Calculated properties

We ran DFT-r2SCAN on tetragonal V$_{5}$Mo$_{4}$Pd (P4/mmm, #123) and found that its real part of the dielectric constant at a wavelength of 633 nm is -6.3 and its imaginary part of the dielectric function at 633 nm is 27.
When hexagonal ZrNiAuAl (P6$_{3}$mc, #186) is calculated with DFT-r2SCAN, the real part of the dielectric constant at a wavelength of 633 nm is 14 and the imaginary part of the dielectric function at 633 nm is 14.
When hexagonal ZrNiSn (P6$_{3}$mc, #186) is calculated with DFT-r2SCAN, the real part of the dielectric constant at a wavelength of 633 nm is 11 and the imaginary part of the dielectric function at 633 nm is 24.
We ran DFT-r2SCAN on tetragonal HfPd$_{14}$In (P4/mmm, #123) and found that its real part of the dielectric constant at a wavelength of 633 nm is -8.1 and its imaginary part of the dielectric function at 633 nm is 20.
We ran DFT-r2SCAN on Zr3Ru4Al (Pmmm) and found that its real part of the dielectric constant at a wavelength of 633 nm is 12 and its imaginary part of the dielectric function at 633 nm is 20.
We ran DFT-r2SCAN on orthorhombic ScPt (Cmcm, #63) and found that its real part of the dielectric constant at a wavelength of 633 nm is -6.4 and its imaginary part of the dielectric function at 633 nm is 17.
We ran DFT-r2SCAN on Ti2VCo3 (P-3m1) and found that its real part of the dielectric constant at a wavelength of 633 nm is 15 and its imaginary part of the dielectric function at 633 nm is 19.
We ran DFT-r2SCAN on monoclinic TiTaNb$_{4}$ (C2/m, #12) and found that its real part of the dielectric constant at a wavelength of 633 nm is -4.5 and its imaginary part of the dielectric function at 633 nm is 14.
When orthorhombic BaCu$_{2}$Si (Cmcm, #63) is calculated with DFT-r2SCAN, the real part of the dielectric constant at a wavelength of 633 nm is 0.74 and the imaginary part of the dielectric function at 633 nm is 9.9.
We ran DFT-r2SCAN on tetragonal Mg$_{2}$Au$_{2}$Sb (P4/mbm, #127) and found that its real part of the dielectric constant at a wavelength of 633 nm is -16 and its imaginary part of the dielectric function at 633 nm is 30.
When orthorhombic CrFe$_{3}$B$_{2}$ (Fmm2, #42) is calculated with DFT-r2SCAN, the real part of the dielectric constant at a wavelength of 633 nm is 5.5 and the imaginary part of the dielectric function at 633 nm is 28.
When tetragonal V$_{2}$RhPd (P4/mmm, #123) is calculated with DFT-r2SCAN, the real part of the dielectric constant at a wavelength of 633 nm is -7.0 and the imaginary part of the dielectric function at 633 nm is 37.
We ran DFT-r2SCAN on tetragonal Ca$_{2}$ZrPt$_{3}$Ge$_{4}$ (P$\bar{4}$m2, #115) and found that its real part of the dielectric constant at a wavelength of 633 nm is 1.8 and its imaginary part of the dielectric function at 633 nm is 20.
When La3Pd2CuIn3 (P-62m) is calculated with DFT-r2SCAN, the real part of the dielectric constant at a wavelength of 633 nm is -2.0 and the imaginary part of the dielectric function at 633 nm is 20.
When tetragonal CaSc$_{2}$Ru (P4/mmm, #123) is calculated with DFT-r2SCAN, the real part of the dielectric constant at a wavelength of 633 nm is -0.62 and the imaginary part of the dielectric function at 633 nm is 13.
We ran DFT-r2SCAN on TiZn2Si (P4/mmm) and found that its real part of the dielectric constant at a wavelength of 633 nm is 10 and its imaginary part of the dielectric function at 633 nm is 19.
We ran DFT-r2SCAN on orthorhombic Ag$_{4}$AuGa (Amm2, #38) and found that its real part of the dielectric constant at a wavelength of 633 nm is -21 and its imaginary part of the dielectric function at 633 nm is 10.
We ran DFT-r2SCAN on orthorhombic Nb$_{12}$Zn$_{3}$Sn (Pmmm, #47) and found that its real part of the dielectric constant at a wavelength of 633 nm is -6.3 and its imaginary part of the dielectric function at 633 nm is 28.
We ran DFT-r2SCAN on hexagonal NbWIr$_{6}$ (P$\bar{6}$m2, #187) and found that its real part of the dielectric constant at a wavelength of 633 nm is 19 and its imaginary part of the dielectric function at 633 nm is 31.
When hexagonal CaCu$_{2}$Zn (P6$_{3}$/mmc, #194) is calculated with DFT-r2SCAN, the real part of the dielectric constant at a wavelength of 633 nm is -11 and the imaginary part of the dielectric function at 633 nm is 3.3.
When Li2Cd5O5 (C2/m) is calculated with DFT-r2SCAN, the real part of the dielectric constant at a wavelength of 633 nm is 5.7 and the imaginary part of the dielectric function at 633 nm is 1.2.
We ran DFT-r2SCAN on tetragonal Li$_{2}$TiIr$_{2}$ZnGa$_{2}$ (P$\bar{4}$m2, #115) and found that its real part of the dielectric constant at a wavelength of 633 nm is 11 and its imaginary part of the dielectric function at 633 nm is 16.
When Ba2RhSn6 (P-3m1) is calculated with DFT-r2SCAN, the real part of the dielectric constant at a wavelength of 633 nm is -1.7 and the imaginary part of the dielectric function at 633 nm is 22.
We ran DFT-r2SCAN on La4N2S (C2/m) and found that its real part of the dielectric constant at a wavelength of 633 nm is 0.14 and its imaginary part of the dielectric function at 633 nm is 5.5.
When orthorhombic YPdP (Pnma, #62) is calculated with DFT-r2SCAN, the real part of the dielectric constant at a wavelength of 633 nm is 15 and the imaginary part of the dielectric function at 633 nm is 16.
We ran DFT-r2SCAN on orthorhombic ScAuZn$_{3}$ (Imm2, #44) and found that its real part of the dielectric constant at a wavelength of 633 nm is -3.4 and its imaginary part of the dielectric function at 633 nm is 20.
When tetragonal Ca$_{2}$Pd$_{2}$Pt$_{4}$P (I4/mmm, #139) is calculated with DFT-r2SCAN, the real part of the dielectric constant at a wavelength of 633 nm is 0.22 and the imaginary part of the dielectric function at 633 nm is 17.
We ran DFT-r2SCAN on monoclinic Sc$_{4}$PNS$_{2}$ (P2/m, #10) and found that its real part of the dielectric constant at a wavelength of 633 nm is 2.7 and its imaginary part of the dielectric function at 633 nm is 4.1.
When La6GeSe5 (C2/m) is calculated with r2SCAN+rVV10, the real part of the dielectric constant at a wavelength of 633 nm is 2.6 and the imaginary part of the dielectric function at 633 nm is 5.5.
We ran DFT-r2SCAN on Hf3Pd4In2 (P-3m1) and found that its real part of the dielectric constant at a wavelength of 633 nm is -0.98 and its imaginary part of the dielectric function at 633 nm is 14.
We ran DFT-r2SCAN on orthorhombic Sr$_{2}$CuGe$_{2}$Si (Fmmm, #69) and found that its real part of the dielectric constant at a wavelength of 633 nm is 12 and its imaginary part of the dielectric function at 633 nm is 17.
When orthorhombic Y$_{2}$Ni$_{2}$Al (Immm, #71) is calculated with DFT-r2SCAN, the real part of the dielectric constant at a wavelength of 633 nm is -3.0 and the imaginary part of the dielectric function at 633 nm is 18.